First-principles data

Q: What does r²SCAN+D4 give for Ga₂AlIn₅P₃Sb₅ (Pm, No. 6) (remark: doubtful: it includes the strain energy of another functional's geometry)?
A: The alloy formation enthalpy from the Pm parent compounds In₅Ga₃P₃Sb₅ and In₅Al₃P₃Sb₅ is -1.900 meV per atom.